First-principles data

1. CoPtCuNi in P4mm: PBEsol (remark: doubtful: it includes the strain energy of another functional's geometry) formation energy from the elements 0.04 eV atom⁻¹
2. orthorhombic manganese sulfide in Cmc21: PBEsol formation energy from the elements -0.55 eV atom⁻¹; vs experiment: MnS (Fm-3m): formation enthalpy = -207.1 kJ/mol (298 K, HF solution calorimetry)